Calculated properties

Q: What does LDA give for ordered W0.375Mo0.625N (space group No. 8)?
A: The DOS near EF (about ±0.4 eV) is 0.378 states/eV per atom.

Q: What does AM05 give for a neutral Pt-on-Al antisite (10-fold site) in PtCuAl4 (space group R-3m) (24-atom cell)?
A: The DOS near EF (about ±0.4 eV) is 0.358 states/eV per atom.